r2SCAN gives Fe5Pt4 (I4/mmm) an unscreened intraband plasma energy of 5.21 eV, a minimum unscreened plasma energy over polarizations of 4.87 eV, a plasmonic quality factor −ε1/ε2 at 633 nm of 0.07, an opaque-surface solar absorptance α_sol of 38 %, a light transmittance τv of a 10 nm layer of 17 % and a bandwidth of hyperbolic dispersion of 0.00 eV. r2SCAN predicts that Mg5Ag6 (Immm) has an unscreened intraband plasma energy of 6.77 eV, a minimum unscreened plasma energy over polarizations of 6.18 eV, a lowest plasmon energy ħω_pl of 8.03 eV, a plasmonic quality factor −ε1/ε2 at 633 nm of 1.9, an opaque-surface solar absorptance α_sol of 15 % and a light transmittance τv of a 10 nm layer of 29 %. r2SCAN predicts that B2 ErAu has an unscreened intraband plasma energy of 5.79 eV, a lowest plasmon energy ħω_pl of 11.70 eV, a plasmonic quality factor −ε1/ε2 at 633 nm of 1.1, an opaque-surface solar absorptance α_sol of 35 %, a light transmittance τv of a 10 nm layer of 55 % and an average interband ε₂ between 800 and 2500 nm of 30. r2SCAN gives ScAsTe (P4/nmm) an unscreened intraband plasma energy of 5.14 eV, a minimum unscreened plasma energy over polarizations of 2.41 eV, a lowest plasmon energy ħω_pl of 17.78 eV, an opaque-surface solar absorptance α_sol of 45 %, a light transmittance τv of a 10 nm layer of 28 % and a bandwidth of hyperbolic dispersion of 0.11 eV. r2SCAN+rVV10 predicts that Y6ZnTe5 (C2/m) has an unscreened intraband plasma energy of 3.25 eV, a minimum unscreened plasma energy over polarizations of 3.14 eV, a lowest plasmon energy ħω_pl of 15.65 eV, an opaque-surface solar absorptance α_sol of 61 %, a light transmittance τv of a 10 nm layer of 54 % and a bandwidth of hyperbolic dispersion of 0.00 eV. r2SCAN gives Cr4RuPd (F-43m) an unscreened intraband plasma energy of 3.44 eV, a lowest plasmon energy ħω_pl of 10.83 eV, an opaque-surface solar absorptance α_sol of 32 %, a light transmittance τv of a 10 nm layer of 8 % and an average interband ε₂ between 800 and 2500 nm of 78. r2SCAN predicts that ZrNi2Zn (P6_3/mmc) has an unscreened intraband plasma energy of 4.50 eV, a lowest plasmon energy ħω_pl of 14.39 eV, a plasmonic quality factor −ε1/ε2 at 633 nm of 0.20, an opaque-surface solar absorptance α_sol of 41 %, a light transmittance τv of a 10 nm layer of 30 % and a bandwidth of hyperbolic dispersion of 0.00 eV. r2SCAN predicts that Sc2FeAgC (P4/mmm) has an unscreened intraband plasma energy of 3.08 eV, a minimum unscreened plasma energy over polarizations of 2.94 eV, a lowest plasmon energy ħω_pl of 8.32 eV, an opaque-surface solar absorptance α_sol of 50 %, a light transmittance τv of a 10 nm layer of 31 % and a bandwidth of hyperbolic dispersion of 0.00 eV. r2SCAN predicts that LaAgAu4Ga2 (R-3m) has an unscreened intraband plasma energy of 4.99 eV, a minimum unscreened plasma energy over polarizations of 2.75 eV, a lowest plasmon energy ħω_pl of 11.86 eV, a plasmonic quality factor −ε1/ε2 at 633 nm of 0.62, an opaque-surface solar absorptance α_sol of 32 % and a light transmittance τv of a 10 nm layer of 28 %. r2SCAN predicts that Ca3PtAl3 (C2/m) has an unscreened intraband plasma energy of 3.56 eV, a minimum unscreened plasma energy over polarizations of 2.19 eV, a lowest plasmon energy ħω_pl of 11.97 eV, a plasmonic quality factor −ε1/ε2 at 633 nm of 0.64, an opaque-surface solar absorptance α_sol of 36 % and a light transmittance τv of a 10 nm layer of 36 %. r2SCAN predicts that MgAg2Zn2Ga2 (C2/m) has an unscreened intraband plasma energy of 7.49 eV, a minimum unscreened plasma energy over polarizations of 5.25 eV, a lowest plasmon energy ħω_pl of 12.19 eV, a plasmonic quality factor −ε1/ε2 at 633 nm of 1.2, an opaque-surface solar absorptance α_sol of 20 % and a light transmittance τv of a 10 nm layer of 19 %. r2SCAN gives Y2AsO (Pmmn) an unscreened intraband plasma energy of 2.23 eV, a minimum unscreened plasma energy over polarizations of 0.25 eV, a lowest plasmon energy ħω_pl of 0.82 eV, an interband absorption onset energy of 0.85 eV, a width of the transparent window on the high-energy side of the plasmon of 0.03 eV and an opaque-surface solar absorptance α_sol of 68 %. r2SCAN predicts that Pd2Ge (P4/nmm) has an unscreened intraband plasma energy of 3.27 eV, a minimum unscreened plasma energy over polarizations of 2.82 eV, a lowest plasmon energy ħω_pl of 16.29 eV, a plasmonic quality factor −ε1/ε2 at 633 nm of 0.41, an opaque-surface solar absorptance α_sol of 41 % and a light transmittance τv of a 10 nm layer of 27 %. r2SCAN gives SrMgGe3 (Cmcm) an unscreened intraband plasma energy of 4.11 eV, a minimum unscreened plasma energy over polarizations of 3.28 eV, a lowest plasmon energy ħω_pl of 13.60 eV, an opaque-surface solar absorptance α_sol of 50 %, a light transmittance τv of a 10 nm layer of 32 % and a bandwidth of hyperbolic dispersion of 0.00 eV. r2SCAN predicts that Nb4InC2S (P-6m2) has an unscreened intraband plasma energy of 4.39 eV, a minimum unscreened plasma energy over polarizations of 2.12 eV, a lowest plasmon energy ħω_pl of 20.99 eV, a plasmonic quality factor −ε1/ε2 at 633 nm of 0.09, an opaque-surface solar absorptance α_sol of 41 % and a light transmittance τv of a 10 nm layer of 29 %. r2SCAN predicts that Hf3CuBi (C2/m) has an unscreened intraband plasma energy of 2.67 eV, a minimum unscreened plasma energy over polarizations of 1.72 eV, a lowest plasmon energy ħω_pl of 16.01 eV, an opaque-surface solar absorptance α_sol of 46 %, a light transmittance τv of a 10 nm layer of 26 % and a bandwidth of hyperbolic dispersion of 0.00 eV.